DFT results

When InB3N3Sb (Cm) is calculated with OFR2 (remark: doubtful: it includes the strain energy of another functional's geometry), the heat of formation is -0.76 eV/atom.
We ran LDA on InSe (I4/mmm) and found that its heat of formation is -0.47 eV/atom. As measured, InSe (phase not stated) has a formation enthalpy of -28 kcal/mol (298 K).
When Rb2CuAuI6 (I4/mmm) is calculated with r2SCAN, the heat of formation is -0.93 eV/atom.
When RuBi2O6 (C2/m) is calculated with SevenNet-0 (machine-learned potential), the heat of formation is -1.10 eV/atom.
We ran r2SCAN on TiTaCr (Imma) and found that its heat of formation is 0.08 eV/atom.
When Re3S3SeTe2 (Cm) is calculated with TM (remark: doubtful: it includes the strain energy of another functional's geometry), the heat of formation is -0.21 eV/atom.
We ran PET-OMAD-S (machine-learned potential) on Hf4PtGa (I422) and found that its heat of formation is -0.56 eV/atom.
We ran MS1 on ScAgV2O7 (C2) (remark: doubtful: it includes the strain energy of another functional's geometry) and found that its heat of formation is -2.44 eV/atom.
When HfNi7 (P-6m2) is calculated with MACE-MPA-0 (machine-learned potential), the heat of formation is -0.19 eV/atom.
We ran PBEsol on FeCo2Ni (P2/m) and found that its heat of formation is 0.00 eV/atom.
We ran PBEsol on Ba2CaSb2 (P-3m1) and found that its heat of formation is -0.97 eV/atom.
When InGaSbAs (Pm) is calculated with SCAN (remark: doubtful: it includes the strain energy of another functional's geometry), the heat of formation is -0.21 eV/atom.